First-principles data

We ran r2SCAN on Mn2FeGe3 in Cmmm, orthorhombic and found that its net spin moment is 1.03 μ_B/atom.
When Ba2LaRuO6 in R-3 (+2% uniaxial strain along [11-20], other dimensions held) is calculated with HSE06 (remark: not the ground state), the net spin moment is 0.30 μ_B/atom.
When NaMoTl2F6 in Fm-3m, cubic (+1% (111) biaxial strain) is calculated with DD-r²SCANH, the net spin moment is 0.30 μ_B/atom.
We ran HSE06 on Ba2CrTeO6 in Fm-3m, cubic and found that its net spin moment is 0.40 μ_B/atom.
We ran WC on RhCu3 in Pmmm (on the lattice of AuCu3) and found that its net spin moment is 0.09 μ_B/atom.
When BaNiZnF6 in P312 is calculated with PBEsol+U, the net spin moment is 0.22 μ_B/atom.
When NdNiSi3 in I4mm, tetragonal is calculated with r2SCAN, the net spin moment is 0.65 μ_B/atom.
When NiCN2 in R-3m, rhombohedral is calculated with GAM, the net spin moment is 0.00 μ_B/atom.